{"compound": "orthorhombic FeSb2 (iron diantimonide)", "space_group": "Pnnm", "method": "PBEsol", "remark": "doubtful", "density of states within about 0.2 eV of the Fermi energy [states/eV per atom]": 0.491}
{"compound": "tetragonal NbTaHfC3", "space_group": "I4mm", "system": "substitutional W on the Nb site (W_Nb), 1 in 5", "method": "r²SCAN", "substitution energy E_sub [eV]": 1.8}
{"compound": "monoclinic AlGaInAs3", "space_group": "Cm", "method": "PET-OMAD-S+D3(BJ) (machine-learned potential)", "formation energy [eV/atom]": -0.2}
{"compound": "orthorhombic Zn3HgS2Se2", "space_group": "Amm2", "method": "LDA", "B_0 [GPa]": 73}
{"compound": "antifluorite lithium sulfide", "space_group": "Fm-3m", "method": "PBE", "computed VBM–CBM gap [eV]": 3.4}
{"compound": "scheelite-type lutetium orthovanadate", "space_group": "I41/a", "method": "r²SCAN", "unit cell dimension a [Å]": 4.983, "lattice parameter c [Å]": 11.01, "density [g cm⁻³]": 7.047, "avg. NN distance r_NN [Å]": 1.825, "Lu–neighbour distance averaged over the 8 closest atoms [Å]": 2.324, "measured": "LuVO4 (zircon-type, I41/amd): density = 6.266 g/cm³ (single crystal, 296 K, X-ray density, single-crystal X-ray diffraction)"}
{"compound": "Li2CuSn", "space_group": "F-43m", "system": "Ni substituting for Cu, 25% Ni", "method": "r²SCAN", "remark": "doubtful", "mean dopant-site bond length (CN = 8) [Å]": 2.672}
{"compound": "β′-MoO3", "space_group": "P21/c", "system": "neutral O interstitial, 32-atom cell, Mo-rich", "method": "r²SCAN", "defect formation enthalpy ΔH_f [eV]": 4.5}
{"compound": "CuAu-ordered GaInP2", "space_group": "P-4m2", "system": "substitutional S on the P site (S_P), 1 in 16", "method": "LDA", "remark": "doubtful: it includes the strain energy of another functional's geometry", "substitution energy E_sub [eV]": 0.1}
{"compound": "ZrGeO4", "space_group": "I41/a", "system": "(001) surface, 5.3 Å film", "method": "HSE06@PBE", "VBM depth below vacuum [eV]": 8.7}
{"compound": "monoclinic Al2Zr5C3", "space_group": "C2/m", "system": "neutral C antisite on the Al site (C_Al), 30-atom cell", "method": "PBEsol", "density of states within about 0.4 eV of the Fermi energy [states/eV per atom]": 0.375}
{"compound": "trigonal Y3LaO6", "space_group": "P3m1", "system": "neutral La antisite on the Y site (La_Y) (site 3 of 3), 30-atom cell, from the pure elements", "method": "r2SCAN+rVV10", "defect formation enthalpy ΔH_f [eV]": 0.5}